Simulation summary

orthorhombic MoNbAs2 (Imm2, no. 44)
functional: PBEsol+DMFT
computed band gap: 0.00 eV

monoclinic CoFBr (P2_1/m, no. 11)
functional: r2SCAN+rVV10
computed band gap: 1.33 eV